| Compound | Symmetry | Case | Functional | Remark | Result |
|---|---|---|---|---|---|
| xenon (Xe) | P6$_3$/mmc, hexagonal | - | LDA | - | electron effective mass 0.33 m₀ |
| Sr$_2$SnTe$_3$ | P$\bar{3}$m1, trigonal | at the lattice parameters of Ca$_2$SnTe$_3$ | r²SCAN | - | bulk modulus 56 GPa |
| Ga$_2$BAs$_2$Sb | P3m1, trigonal | - | PBEsol | - | bulk modulus 75 GPa |
| BN | P-6m2 | +3% uniaxial strain along [1-100], other dimensions held | r2SCAN+rVV10 | - | electron effective mass 0.73 m₀ |
| YSc$_4$N$_5$ | R$\bar{3}$m, rhombohedral | - | PET-OMat-S (machine-learned potential) | - | mean atomic volume 12.2 Å^3/atom |
| SrZrN$_2$ | I$\bar{4}$2d, tetragonal | at 1.5 GPa | HSE06 | - | calculated E$_g$ (direct) 3.518 eV; directionally averaged hole effective mass (harmonic mean) 1.061 m₀ |
| MgSc2SiS6 | R-3 | - | SevenNet-0 (machine-learned potential) | without LO-TO splitting | maximum zone-center phonon frequency (no LO-TO splitting) 344 cm⁻¹ |
| Ru$_9$Ni | P$\bar{6}$m2, hexagonal | - | PET-OMat-S (machine-learned potential) | - | mean atomic volume 13.5 Å^3/atom |